Computed values

r²SCAN+rVV10 predicts that Pb$_3$As$_2$ (#166) has an incompressibility of 41 GPa. r²SCAN+rVV10 predicts that a (120) slab of ordered Hf$_2$In$_{2.5}$Al$_{0.5}$ (#83) has an E$_{vac}$ − E$_F$ of 4.19 eV.